Computed values

Formula, Space group, System, Theory, Calculated bandgap energy [eV], measured
Cs₃K₂AuSb₂, "R3̄m, No. 166", lattice fixed to that of Cs₃K₂AuAs₂, HSE06, 1.90, -
RbHgBr₃, "Pm3̄m, No. 221", -, LAK, 0.00, -
Pb₂Zn₄SSe₅, "Cm, No. 8", -, r²SCANh, 2.06, -
VO₂, "Fm3̄m, No. 225", -, PBEsol+DMFT, 0.37, "VO2 (monoclinic, P21/c): optical gap 0.62 eV (semiconducting phase, just below the 340 K transition, optical measurements)"